{"formula": "HfSTe", "sg": "P3m1", "case": "sheet, 1 layer", "xc": "TM", "remark": "doubtful: it includes the strain energy of another functional's geometry", "formation energy [eV per atom]": -1.2}
{"formula": "SrCaCuGe2Si", "sg": "Fmmm", "case": "Ca-site Ti, on 1 of 4 sublattice sites", "xc": "MS1", "density of states within about 0.4 eV of the Fermi energy [states/eV per atom]": 0.224, "spin polarization near the Fermi level [%]": 1.73, "net μ_spin per cell [μ_B]": 1.854, "largest on-site spin moment [μ_B]": 1.387}
{"formula": "orthorhombic perovskite YInO3", "case": "(001) surface plane, 5.5 Å thick layer", "xc": "SG4", "remark": "doubtful: it includes the strain energy of another functional's geometry", "surface energy [J/m²]": 1.3}
{"formula": "Sc2ZrCo3", "sg": "P-3m1", "xc": "r2SCAN meta-GGA", "density of states within about 0.4 eV of the Fermi energy [states/eV per atom]": 0.404, "spin polarization near the Fermi level [%]": 33.89, "largest on-site spin moment [μ_B]": 1.192}
{"formula": "PtNiAl2", "sg": "Fm-3m", "case": "(110) surface, 8.4 Å film", "xc": "MACE-MPA-0 (machine-learned potential)", "surface energy [J/m²]": 1.1}
{"formula": "CuMnBr6", "sg": "C2/m", "case": "neutral Br vacancy (site 2 of 2), cell size N_atoms = 24", "xc": "HSE06 hybrid DFT", "remark": "doubtful", "net μ_spin per cell [μ_B]": 9, "largest on-site spin moment [μ_B]": 3.981}
{"formula": "Na3B20", "sg": "P2/m", "xc": "r2SCAN+rVV10", "density of states within about 0.4 eV of the Fermi energy [states/eV per atom]": 0.085}
{"formula": "Ir2Rh", "sg": "Immm", "case": "(001) surface plane, 16.2 Å thick layer", "xc": "HSE06 hybrid DFT", "density of states within about 0.2 eV of the Fermi energy [states/eV per atom]": 0.920}
{"formula": "Rh2Pt5", "sg": "C2/m", "case": "(001) surface plane, 12.2 Å thick layer", "xc": "vdW-DF3-opt2", "density of states within about 0.2 eV of the Fermi energy [states/eV per atom]": 1.876}
{"formula": "Mg3Zn4S7", "sg": "Cm", "case": "neutral Zn vacancy (site 3 of 4), cell size N_atoms = 42", "xc": "r2SCAN meta-GGA", "calculated maximum bandgap in the neighbourhood of the Fermi energy [eV]": 2.922, "calculated energy gap between occupied and unoccupied states [eV]": 0.000}
{"formula": "Y2Hf2N3", "sg": "C2/m", "case": "(010) surface, 6.7 Å film", "xc": "DFT (PBEsol)", "density of states within about 0.2 eV of the Fermi energy [states/eV per atom]": 0.500}
{"formula": "BaScCuSe3", "sg": "P21/m", "case": "(010) surface, 4.0 Å film", "xc": "PET-MAD-S 1.6 (machine-learned potential)", "surface energy [J/m²]": 0.5}
{"formula": "RuIn2", "sg": "P4/mmm", "case": "In-site Cd, on 1 of 16 sublattice sites", "xc": "r2SCAN meta-GGA", "unit cell dimension a [Å]": 4.553, "length of lattice vector c [Å]": 3.043, "avg. dopant–NN distance (10 neighbors) [Å]": 2.987, "change in cell volume per atom [%]": -0.095}
{"formula": "Ti4As3", "sg": "I-43d", "case": "As-site Si, on 1 of 12 sublattice sites", "xc": "DFT-LDA", "density of states within about 0.4 eV of the Fermi energy [states/eV per atom]": 0.800}
{"formula": "Mo2SSeTe2", "case": "Cl substituting for Se in a sheet, 1 in 6", "xc": "r2SCAN+D3(BJ)-ATM", "remark": "doubtful", "WF [eV]": 4.0}
{"formula": "RuCoPbO6", "sg": "P312", "case": "(11-20) surface plane, 7.6 Å thick layer", "xc": "DFT (PBEsol)", "remark": "doubtful", "calculated band gap [eV]": 0.0}
{"formula": "NaLiTe", "sg": "P4/nmm", "case": "(100) surface plane, 13.4 Å thick layer", "xc": "PET-OMAD-S (machine-learned potential)", "surface energy [J/m²]": 0.4}
{"formula": "C14 NbMn2", "case": "(10-10) surface plane, 12.4 Å thick layer", "xc": "DFT-LDA", "remark": "doubtful: it includes the strain energy of another functional's geometry", "surface energy [J/m²]": 3.6}
{"formula": "CoPS", "sg": "Pmn2_1", "case": "(110) surface plane, 13.3 Å thick layer", "measured": "bulk CoPS (pyrite-type derivative, tetragonal): band gap 0.4 eV (298 K)", "xc": "HISS", "calculated band gap [eV]": 1.3}
{"formula": "Ac2CoSnO6", "sg": "C2/m", "case": "neutral O vacancy (5-fold site), cell size N_atoms = 30", "xc": "DFT (PBEsol)", "remark": "not the ground state", "net μ_spin per cell [μ_B]": 9, "largest on-site spin moment [μ_B]": 2.477}
{"formula": "Ga2Al3BSb6", "sg": "Cm", "xc": "MACE-MPA-0 (machine-learned potential)", "volume per atom [Å³ per atom]": 28}
{"formula": "LaAuCu4", "sg": "F-43m", "case": "neutral Au-on-Cu antisite defect, 24-atom supercell, referenced to the pure elements", "xc": "r2SCAN meta-GGA", "ΔE_f [eV]": -0.5}
{"formula": "Mn2Co4Au2N", "sg": "I4/mmm", "xc": "HSE06 hybrid DFT", "density of states within about 0.4 eV of the Fermi energy [states/eV per atom]": 0.357, "spin polarization near the Fermi level [%]": -33.24, "largest on-site spin moment [μ_B]": 3.501}
{"formula": "Mg3S2Se", "sg": "Cc", "case": "neutral Mg vacancy (site 2 of 3), 72-atom supercell, referenced to the pure elements", "xc": "r2SCAN+D3(BJ)", "remark": "doubtful: it includes the strain energy of another functional's geometry", "ΔE_f [eV]": 6.6}